We ran PBEsol on HSE06 geometries on Cl on O's site next to a vacancy of Al in alpha-Al2O3 in R-3c (charge +1, spin 1/2, about C1 symmetry, nucleus: Al with 6 O at 1.80 to 1.98 Å, 1.92 Å from the atom with the most spin) (remark: the ground state is unsure; the sign means little, as η is near 1) and found that its ²⁷Al nuclear quadrupole coupling constant (NQCC) is 5.63 MHz.